First-principles data

With rev-vdW-DF2//r²SCAN+rVV10, we obtain for the reaction O-H* + O-AlCl2* → (O)2AlCl* + HCl (later ligand exchange; following O-H* + AlCl3 → O-AlCl2* + HCl; the grafted Al is bonded to one O and one OH of the surface) on amorphous SiO$_2$ surface with an OH density of 4.1 nm⁻² (1.45 nm² cell) (remark: r2SCAN+rVV10 missed its lab check on barriers; one patch of a glass that a learned potential made; other bonds change too) a backward barrier from the adsorbed products of 0.35 eV and an overall activation energy, largest rise from any state to a later one, with desorption included of 1.70 eV.